First-principles data

SiO$_2$(101) (α-cristobalite, 4.9 single silanols/nm²), band of the O-H stretch of weakly hydrogen-bonded OH bonded to Si (3 modes per cell) at the reacting site before the step La-O-H* + HfCl4 → La-O-HfCl3* + HCl (earlier: LaCp3 binds at O-H and loses Cp as CpH, then H2O replaces the grafted group's Cp with OH, releasing CpH (twice)), 1.6 nm² supercell; r2SCAN+rVV10 (remark: other bonds also changed, which the equation doesn't show); average length of the bonds undergoing the stretching vibration 0.964 Å; bond-projected interatomic force constant in Cartesian coordinates 48.8 eV/Å²; H···O hydrogen bond distance 2.52 Å